DFT results

formula, space group, case, method, remark, result, measured
In2GaAlSbAs3, P1, -, HSE06 hybrid DFT, -, calculated band gap 0.90 eV, -
w-BN, P63mc, -1.2% uniaxial strain along [11-20], DFT (PBEsol), -, strain-induced change in total energy 2.551 meV atom⁻¹; applied uniaxial stress (σ > 0 for tension) -11.58 GPa, -
Sc4HfRu, P4/mmm, -, DFT (PBEsol), -, formation energy from the elements -0.20 eV atom⁻¹, -
BaSnWO6, P312, -, DFT (PBEsol), -, lowest zone-center optical phonon frequency (negative if imaginary) 75.63 cm^-1; average high-frequency dielectric constant 4.161; mean long-wavelength refractive index 2.040; signed birefringence (n_ε − n_ω) -0.286, -
B2Al4P3As3, P3m1, -, PET-OMAD-S (machine-learned potential), -, formation energy from the elements -0.12 eV atom⁻¹, -
BaMgAlSn2, I-4m2, -, r2SCAN meta-GGA, -, volume per atom 28.5 A^3/atom, -
Pt2Ga2Al, P-3m1, -, PET-OMat-S (machine-learned potential), without LO-TO splitting, ω_max(Γ) 297 cm^-1, -
SbF3, Cmcm, -, EV93, -, average high-frequency dielectric constant 3.093; mean long-wavelength refractive index 1.759, "SbF3 (Ama2): refractive index 1.62 (at 589 nm, middle principal value)"